Computed values

* tetragonal rutile SnO₂, Sb_Sn-Zn_Sn pair, charge +1, spin 1, about C1 symmetry, nucleus: Sb with 6 O at 1.94 to 2.03 Å, part of the defect, 4.97 Å from the atom with the most spin: r2SCAN on HSE06 geometries (remark: the isotropic part lacks core polarization; in a test radical the isotropic part was over 25% off the all-electron value) isotropic ¹²¹Sb hyperfine coupling constant -6.69 MHz, anisotropic ¹²¹Sb hyperfine constant b (A∥ = a + 2b) 0.19 MHz
* wurtzite AlN in P63mc, Sb on N's site, charge -1, spin 1/2, about Cs symmetry, nucleus: Sb with 4 Al at 2.36 to 2.41 Å, part of the defect, 2.41 Å from the atom with the most spin: PBEsol on HSE06 geometries (remark: the isotropic part lacks core polarization; in a test radical the isotropic part was over 25% off the all-electron value) isotropic ¹²¹Sb hyperfine coupling constant -11.4 MHz, anisotropic ¹²¹Sb hyperfine constant b (A∥ = a + 2b) 0.75 MHz